Q: What does ωB97M-V/SMD//B3LYP-D4 give for the acid hydrolysis of the Si–Si bond in the silicon cluster model Si(SiH3)2F-SiH3 by H3O⁺ in aqueous solution (associative attack at 1 molar etchant, with 3 more water molecules included explicitly) (remark: this method missed its lab check; probably too high, as the hydronium must stay beside the bond)?
A: The maximum Gibbs energy rise from the reactants or any minimum to a later transition state at 25 °C is 166.4 kJ mol⁻¹, the lg(k/s⁻¹) per bond from Eyring theory at 25 °C and c(etchant) = 1 mol/L is -16.4 and the log10 of the bimolecular Eyring rate constant per bond (L mol⁻¹ s⁻¹, 25 °C, dilute limit) is -16.4.

Task: estimate the PBE0-D3(BJ)/SMD//B3LYP-D4 result for the aqueous cleavage of the Si-O bond of Si(OH)3-OAl(OH)3⁻ (a cluster model of a silicate of Al) by water (helped by H3PO4) (associative attack at 1 molar etchant, with 3 more water molecules included explicitly) (remark: this method missed its lab check; the metal has fewer neighbors than in many solids, so may react far more easily than its film; the metal may hold too few waters; forms with a further bridge, which can be much lower, were left out).
Answer: maximum Gibbs energy rise from the reactants or any minimum to a later transition state at 25 °C 66.2 kJ mol⁻¹ and lg(k/s⁻¹) per bond from Eyring theory at 25 °C and c(etchant) = 1 mol/L 1.2

Q: What does PBE0-D3(BJ)/SMD//B3LYP-D4 give for the wet-etch step in which aqueous H2F3⁻ breaks the Si-N bond of the SiCN cluster model Si(CH3)(NH2)2-NHSiH3 (with 3 extra explicit water molecules and 1 M etchant, via an associative route other than the lowest route identified) (remark: this method missed its lab check; rough, as a constrained structure stands in for a saddle; ωB97M-V's Si-N barriers are far below those from measured etch rates)?
A: The maximum Gibbs energy rise from the reactants or any minimum to a later transition state at 25 °C is 38.8 kJ mol⁻¹.

Task: estimate the PBE0-D3(BJ)/SMD//B3LYP-D4 result for the aqueous oxidation of the Si-H bond of Si(OSiH3)(SiH3)2-H (a cluster model of silicon's native oxide) by H2O2 with HCl (+3 explicit H2O, [preassociated etchant] = 1 M, stepwise oxidation) (remark: this method missed its lab check).
Answer: maximum Gibbs energy rise from the reactants or any minimum to a later transition state at 25 °C 105.5 kJ mol⁻¹ and log10(k_Eyring/s⁻¹) per bond at 25 °C with 1 mol/L pre-associated etchant -5.7